At the Meep, on r²SCAN with the gap of HSE06 level, hexagonal Ni8Mn4OS11 [P63mc] (gap: HSE06, wavelength: 193, period: 100, width: 30, height: 150) shows a wire-grid extinction ratio (ER) at λ = 193 nm of 36.6 dB and a 193 nm transmittance as a wire-grid polarizer of 25 %.
At the Meep, on r²SCAN with the gap of HSE06 level, BaFe2S3 [Pmc21] (gap: HSE06, wavelength: 193, period: 100, width: 30, height: 150) shows a wire-grid extinction ratio (ER) at λ = 193 nm of 41.4 dB and a 193 nm transmittance as a wire-grid polarizer of 27 %.
According to Meep, on r²SCAN with the gap of G₀W₀@r²SCAN, Nd2Cd6S9 [P-31m] (gap: G0W0, wavelength: 193, period: 100, width: 30, height: 150) has a wire-grid extinction ratio (ER) at λ = 193 nm of 41.0 dB and a 193 nm transmittance as a wire-grid polarizer of 26 %.
At the Meep, on r²SCAN with the gap of HSE06 level, rhombohedral Pt3TiO8 [R-3m] shows a wire-grid extinction ratio (ER) at λ = 193 nm of 36.6 dB and a 193 nm transmittance as a wire-grid polarizer of 23 %.
According to Meep, on r²SCAN with the gap of HSE06, tetragonal KAg2SbS4 [I-42m] (gap: HSE06, wavelength: 193, period: 100, width: 30, height: 150) has a wire-grid extinction ratio (ER) at λ = 193 nm of 28.5 dB and a 193 nm transmittance as a wire-grid polarizer of 28 %.
According to Meep, on r²SCAN+U with the gap of HSE06, NaNbSb2O6 [Pa-3] (gap: HSE06, wavelength: 193, period: 100, width: 30, height: 150) has a wire-grid extinction ratio (ER) at λ = 193 nm of 35.6 dB and a 193 nm transmittance as a wire-grid polarizer of 29 %.
According to Meep, on r²SCAN with the gap of HSE06, BaCa2Zn4ON4 [R-3m] has a wire-grid extinction ratio (ER) at λ = 193 nm of 38.1 dB and a 193 nm transmittance as a wire-grid polarizer of 26 %.
At the Meep, on r²SCAN with the gap of HSE06 level, triclinic TlGa3Al4I16 [P1] shows a wire-grid extinction ratio (ER) at λ = 193 nm of 45.6 dB and a 193 nm transmittance as a wire-grid polarizer of 28 %.
At the Meep, on r²SCAN+rVV10 with the gap of HSE06 level, monoclinic As2O2S [P21/c] shows a wire-grid extinction ratio (ER) at λ = 193 nm of 35.1 dB and a 193 nm transmittance as a wire-grid polarizer of 25 %.
According to Meep, on r²SCAN, tetragonal DyErNi3P3O [P4/nmm] has a wire-grid extinction ratio (ER) at λ = 193 nm of 38.2 dB and a 193 nm transmittance as a wire-grid polarizer of 27 %.
At the Meep, on r²SCAN with the gap of HSE06 level, monoclinic NaNbSiO5 [P21/c] (gap: HSE06, wavelength: 193, period: 100, width: 30, height: 180) shows a wire-grid extinction ratio (ER) at λ = 193 nm of 51.0 dB and a 193 nm transmittance as a wire-grid polarizer of 21 %.
At the an index that was given by hand level, orthorhombic CdIn2SnN4 [Pmn21] (gap: HSE06, wavelength: 193, period: 100, width: 30, height: 150) (remark: with an index that was given by hand) shows a wire-grid extinction ratio (ER) at λ = 193 nm of 52.9 dB, a 193 nm transmittance as a wire-grid polarizer of 27 %, a real part of the film's complex refractive index at 193 nm of 2.23 and an optical constant k of the film at 193 nm of 1.19.